DFT results

derived from AMSET without the carriers' screening of phonons (r²SCAN's bands fitted to HSE06's, with spin-orbit coupling), and from the phonons' Boltzmann equation (r²SCAN+rVV10) gives Ba2AuP in I41/amd a dimensionless figure of merit at 600 K, optimized over hole concentration, with the phonon thermal conductivity scaled from 300 K of 0.6.